Calculated properties

When a nitrogen monovacancy (V_N) in CdC4N2H4Cl2 (C2/m, No. 12) (in equilibrium with the phases into which the crystal would decompose) is calculated with r²SCAN+rVV10 with HSE06 band edges, the formation energy for E_F in the middle of the band gap is 1.66 eV.
When gallium on the silicon site (Ga_Si) in orthorhombic Ru2Si3 (site 8d at 0.13 0.4 0.4, in the growth that favours it most) is calculated with r²SCAN with HSE06 band edges, the formation energy for E_F in the middle of the band gap is 0.15 eV.
When an interstitial hydrogen atom (H_i) in Ca2Al2O5 (Fmmm, No. 69) (in the growth that favours it most) is calculated with r²SCAN with HSE06 band edges, the formation energy for E_F in the middle of the band gap is 1.52 eV.
When F on S's site in TlBiS2 (R-3m) (in the growth that favours it most) is calculated with r²SCAN+rVV10 with HSE06 band edges, the formation energy for E_F in the middle of the band gap is 0.33 eV.
We ran r²SCAN with HSE06 band edges on a phosphorus monovacancy (V_P) in Zn2Si2As3P (C2, No. 5) (in the growth that favours it most) (remark: further charges may be stable) and found that its formation energy for E_F in the middle of the band gap is 2.29 eV.
We ran r²SCAN+rVV10 with HSE06 band edges on a carbon monovacancy (V_C) in C16H6O8Pb2 (C2/m, No. 12) (site 4i at 0.2 0 0.66, in equilibrium with the phases into which the crystal would decompose) (remark: further charges may be stable) and found that its formation energy for E_F in the middle of the band gap is 1.81 eV.
We ran r²SCAN with HSE06 band edges on oxygen on the chlorine site (O_Cl) in Hg2P3Cl (C2/c, No. 15) (in the growth that favours it most) and found that its formation energy for E_F in the middle of the band gap is 0.98 eV.
We ran r²SCAN with HSE06 band edges on holmium on the yttrium site (Ho_Y) in high-temperature Y(BH4)3 (in equilibrium with the phases into which the crystal would decompose) (remark: further charges may be stable) and found that its formation energy for E_F in the middle of the band gap is 0.10 eV.
When a sulfur monovacancy (V_S) in Bi3In4S10 (P-1, No. 2) (site 2i at 0.37 0.52 0.9, in the growth that favours it most) is calculated with r²SCAN with HSE06 band edges (remark: further charges may be stable), the formation energy for E_F in the middle of the band gap is 0.90 eV.
When cobalt on the copper site (Co_Cu) in BaCu2GeS4 (P3121, No. 152) (in the growth that favours it most) is calculated with r²SCAN with HSE06 band edges (remark: further charges may be stable), the formation energy for E_F in the middle of the band gap is 0.58 eV.
We ran r²SCAN with HSE06 band edges on N vacancy in La(CN2)Cl (P21/m) (site 2e at 0.57 0.25 0.84, in equilibrium with the phases into which the crystal would decompose) and found that its formation energy for E_F in the middle of the band gap is 1.23 eV.
When fluorine on the selenium site (F_Se) in Cu2HgSnTe2Se2 (C2, No. 5) (in the growth that favours it most) is calculated with r²SCAN+rVV10 with HSE06 band edges, the formation energy for E_F in the middle of the band gap is 1.37 eV.